Simulation summary

HSE06 gives a F-for-O substitution (F_O) in spinel ZnGa2O4 (space group Fd-3m, cubic) a (0/+1) defect level above the top of the valence band of 4.37 eV and a (0/+1) defect level below the bottom of the conduction band of 0.03 eV.
r2SCAN with HSE06 band edges predicts that an Y antisite on the Cu site (Y_Cu) in YCuTeS (space group P2_1/c, monoclinic) (in the growth that favours it most) (remark: further charges may be stable) has a formation energy at the VBM for charge state +2 of 1.33 eV, a formation energy at the VBM for charge state +1 of 2.43 eV and a formation energy at the VBM for charge state 0 of 3.55 eV.
r2SCAN+rVV10 with HSE06 band edges gives an As vacancy (V_As) in ordered InAs0.5P0.5 (space group P-4m2, tetragonal) (in the growth that favours it most) (remark: further charges may be stable) a formation energy at the VBM for charge state +3 of 1.54 eV, a formation energy at the VBM for charge state +2 of 1.57 eV, a formation energy at the VBM for charge state +1 of 1.29 eV, a formation energy at the VBM for charge state 0 of 1.99 eV, a formation energy at the VBM for charge state -1 of 2.53 eV and a formation energy at the VBM for charge state -2 of 4.12 eV.
r2SCAN+rVV10 predicts that a (110)-oriented CuCd2GaSe4 surface (space group I-42m, tetragonal) (outermost layer CuGaSe2, subsurface Cd2Se2, from the bulk band edges) has an E_vac − E_CBM of 4.8 eV.
r²SCAN predicts that the (100) surface of Nb2MoRh (space group P4/mmm) (ending in 2 Nb over MoRh) has a work function Φ of 4.0 eV.
r2SCAN+rVV10 gives a neutral Sb vacancy (V_Sb) in InSb (Sb-rich) a formation energy of the unrelaxed defect of 3.14 eV.
HSE06 predicts that a vacancy–O defect pair (V_N–O_N) in beta-Si3N4 (remark: O_N–v_N(-2) has rearranged away from the named sites; the host may rearrange around O_N–v_N(-3)) has a (-3/-2) defect level above the top of the valence band of 5.13 eV and a (-3/-2) defect level below the bottom of the conduction band of 0.65 eV.
HSE06 predicts that a Li-for-Mg substitution (Li_Mg) in ordered MgTe0.5Se0.5 (space group I-42d, tetragonal) (remark: further charges may be stable) has a (-1/+1) defect level above the top of the valence band of 0.69 eV and a (-1/+1) defect level below the bottom of the conduction band of 2.58 eV.
r²SCAN gives the (010) surface of Sr3Zn3In (space group Cmcm) (ending in 2 Sr over Zn) a surface energy σ of 0.6 J/m2.
r2SCAN+rVV10 with HSE06 band edges predicts that an In vacancy (V_In) in chalcopyrite In0.5Ga0.5As has a (-3/+1) defect level above the top of the valence band of 0.52 eV and a (-3/+1) defect level below the bottom of the conduction band of 0.34 eV.
r²SCAN gives the (010) surface of LaRh3Si2 (space group Imma) (ending in half a plane of LaRh over Si) a surface energy σ of 2.0 J/m2.
HSE06 predicts that a N-for-S substitution (N_S) in ordered MgSe0.8S0.2 (space group Immm, orthorhombic) (remark: further charges may be stable) has a (0/+1) defect level above the top of the valence band of 0.03 eV, a (0/+1) defect level below the bottom of the conduction band of 2.67 eV, a (-1/0) defect level above the top of the valence band of 0.03 eV and a (-1/0) defect level below the bottom of the conduction band of 2.67 eV.
r²SCAN predicts that a randomly mixed alloy of Sr0.114Ba0.886O2 (space group I4/mmm, tetragonal) has a ΔEf of -2.1 eV per atom.
r2SCAN+rVV10 gives a randomly mixed alloy of Pt0.95Mo0.05Se2 (space group P-3m1, trigonal) an average magnitude of the local Mo spin moment (atomic spheres) of 1.94 μB.
r2SCAN with HSE06 band edges gives N on O's site in Bi2O2(SO4) (space group C2/c) (site 8f at 0.09 0.36 0.78) (remark: further charges may be stable) a FWHM at 300 K of the luminescence from electron capture by a centre of charge 0 of 0.72 eV.
r²SCAN gives a (100)-oriented Ni7Si8 surface (space group P2/m, monoclinic) (outermost layer half a plane of Ni, subsurface Ni and Si) an outward displacement of the outermost Ni atoms relative to the slab centre of -0.15 Å.
r2SCAN with HSE06 band edges predicts that a Cl-for-O substitution (Cl_O) in scheelite-type SrMoO4 (space group I4_1/a, tetragonal) (in the growth that favours it most) has a formation energy with the Fermi level at midgap of 1.15 eV.
r2SCAN with HSE06 band edges predicts that a Ba-for-K substitution (Ba_K) in KAg5S3 (space group P-62c, hexagonal) (site 2a at 0 0 0, in the growth that favours it most) has a formation energy with the Fermi level at midgap of 0.02 eV.
r2SCAN+rVV10 on a learned potential's paths predicts that S diffusion via vacancies in 1T-HfS2 (space group P-3m1, trigonal) (ion charge: -2, path: the easiest) has a migration energy of 1.74 eV.
r²SCAN gives a (100)-oriented Pd5SnAs surface (space group P4/mmm, tetragonal) (outermost layer Pd2Sn, subsurface Pd3As) a work function Φ of 4.3 eV.
r²SCAN gives a (110)-oriented Hf4BN3 surface (space group Pm-3m, cubic) (outermost layer half a plane of Hf2N2, subsurface Hf2BN) an outward displacement of the outermost Hf atoms relative to the slab centre of -0.19 Å and an outward displacement of the outermost N atoms relative to the slab centre of -0.17 Å.
r²SCAN predicts that a (001)-oriented Nb7Mo surface (space group P4/mmm, tetragonal) (outermost layer Nb, subsurface Nb, Nb and Mo) has a work function Φ of 3.5 eV.
r²SCAN gives a (100)-oriented Cr3GaC surface (space group Pm-3m, cubic) (outermost layer CrGa, subsurface Cr2C and, on the other side, outermost layer Cr2C, subsurface CrGa) an averaged surface energy E_surf of 1.72 J/m2 and a tensile surface stress averaged over both faces and all in-plane directions of 0.5 N/m.
r²SCAN gives the (100) surface of Nb4CuSi (space group P4/mcc) (ending in Cu over Nb and, on the other side, ending in Nb over Nb and Si) an averaged surface energy E_surf of 2.47 J/m2 and a tensile surface stress averaged over both faces and all in-plane directions of 3.8 N/m.